Calculated properties

In(CH3)3 + CH3CH2OH → In(CH3CH2O)(CH3)2 + CH4 protolysis transition state in the gas phase, on the singlet surface by ωB97X-D3(BJ) => H-C distance (forming bond) 1.44 Å, H-C Mayer bond order (forming bond) 0.47
pre-reactive complex for the protonolysis reaction Ga(CH3)(OH)2 + H2O → Ga(OH)3 + CH4 in the gas phase, multiplicity = 1 by ωB97X-D3(BJ) => H-C distance (bond that the reaction forms) 3.20 Å, H-C Mayer bond order (bond that the reaction forms) 0.00
pre-reactive complex for the protonolysis reaction AlH(CH3O)(CH3) + CH3OH → AlH(CH3O)2 + CH4 in the gas phase, multiplicity = 1 by ωB97X-D3(BJ) => H-C distance (bond that the reaction forms) 3.66 Å, H-C Mayer bond order (bond that the reaction forms) 0.00